Calculated properties

rVV10 predicts that Ir substituting for In (site 2 of 2) in gamma-InSe (R3m) (1 in 14) has a net spin moment of the cell of 2 μB and a largest spin moment on one atom of 0.864 μB. r2SCAN gives the (100) surface of LaCu3P2 (C2/m) (6.6 Å film) a work function of 3.1 eV. vdW-DF-cx gives Mg₄NiO₅ (C2/m) (remark: doubtful: it includes the strain energy of another functional's geometry) a formation energy of -2.5 eV/atom. r2SCAN predicts that Sc₅AuAl₄ (P4/mmm) has a lattice constant a of 3.381 Å and a lattice constant c of 16.86 Å. r2SCAN gives PdPt5Ge3 (Amm2) a bulk modulus of 194 GPa. r2SCAN predicts that PbSnS2 (P21/c) (remark: doubtful: it includes the strain energy of another functional's geometry) has a formation energy of -0.6 eV/atom. HISS gives W incorporated on the Nb sublattice (W_{Nb}) (site 2 of 2) in Ta₂Nb₃VN₆ (P6̄m2) (1/12 substitution) a density of states within about 0.4 eV of the Fermi level of 0.119 states/eV per atom. PET-OMat-S (machine-learned potential) predicts that Zr substituting for Sc in Lu2ScAlO6 (R3) (1 in 4) has a substitution energy of 0.8 eV. r2SCAN predicts that ordered Ba₀.₅Sr₀.₅Ge (Pmc2₁) has a lattice constant a of 4.232 Å, a lattice constant b of 6.326 Å, a lattice constant c of 9.195 Å, a density of 4.994 g/cm³, a mean distance to the nearest neighbour of 2.995 Å and a shortest distance between two atoms of 2.628 Å. r²SCAN+SOC predicts that the (110) surface of TiTaMo3 (Fmm2) (10.4 Å film) has a work function of 3.8 eV. BLYP gives a neutral Se-on-Ag antisite in a sheet of AgSeO3 (20-atom cell) a density of states within about 0.4 eV of the Fermi level of 0.207 states/eV per atom. r2SCAN gives Ni₅Ge (C2/m) a formation energy of -0.1 eV/atom. MACE-MPA-0 (machine-learned potential) predicts that Hg substituting for Zn in Rh3Zn (I4/mmm) (1 in 8) has a substitution energy of 1.6 eV. PBEsol predicts that a neutral vacancy on the Au sublattice (V_{Au}) in Ba₅RhAu₂ (Pbam) (supercell of 32 atoms) has a density of states within about 0.4 eV of the Fermi level of 0.692 states/eV per atom. HSE06 predicts that a neutral Cu-on-Ru antisite in RuCuCo2Al4 (I4/mmm) (32-atom cell, from the pure elements) (remark: doubtful: it includes the strain energy of another functional's geometry) has a formation energy of 1.4 eV. PBEsol predicts that ScPtNiGa (P6̄m2) has a formation energy of -0.8 eV/atom.